DFT (PBE) run on GeSi5 in C2/m, no. 12 finished: cell volume per atom = 20.9 A^3/atom
rev-vdW-DF2 run on HfVS4 in P-3m1, no. 164 finished: magnetic moment = 0.17 μ_B/atom